Calculated properties

crystal & space group & method & computed smallest direct gap [eV] \\
\hline
monoclinic ScBe3AlC3 & P2_1/m & HSE06 hybrid DFT & 0.79 \\
RhSeF & C2/m & HSE06 hybrid DFT & 2.04 \\
monoclinic LiSr2Cu3Se4 & P2_1/m & HSE06 hybrid DFT & 1.88 \\
monoclinic LaB4N5 & P2_1 & r2SCAN+rVV10 & 2.72 \\